First-principles data

AlInGa2O6 (R3) by MACE-MPA-0 (machine-learned potential) → θ$_{D}$ from elastic constants 564.8 K
HfGeO$_{4}$ (#14) by MACE-MPA-0+D3(BJ) (machine-learned potential) → θ$_{D}$ from elastic constants 531.8 K
Re$_{2}$Ti (#194) by GGA-PBEsol → θ$_{D}$ from elastic constants 297.1 K
PtPdRb$_{4}$C$_{4}$ (#12) by PET-MAD-S 1.6+D3(BJ) (machine-learned potential) → θ$_{D}$ from elastic constants 218.9 K
NaRb$_{3}$F$_{4}$ (#221) by GGA-PBEsol → θ$_{D}$ from elastic constants 256.3 K
Ga2AlAsSb2 (Imm2) by PET-MAD-S 1.6+D3(BJ) (machine-learned potential) → θ$_{D}$ from elastic constants 285.8 K
Ti$_{2}$GeSiO$_{8}$ (#5) by MACE-MPA-0 (machine-learned potential) → θ$_{D}$ from elastic constants 259.4 K
Ga$_{3}$In$_{3}$P$_{2}$As$_{4}$ (#21) by MACE-MPA-0 (machine-learned potential) → θ$_{D}$ from elastic constants 265.3 K